Simulation summary

| Crystal | System | Functional | Remark | Ti 2p3/2 binding energy shift relative to the substrate peak [eV] |
|---|---|---|---|---|
| clean C54-TiSi2(001) | surface Ti atom (bonded to 8 Si, and to F of the adsorbate; level with the adsorbate-free surface's top heavy atom) beside intact adsorbed CHF3, adsorption density 0.64 nm⁻² | PBEsol ΔSCF on r²SCAN+rVV10 geometries | its lab check passed, but had no case like this; the thin slab distorts; the surface is metastable, as it has a lower form | 0.52 |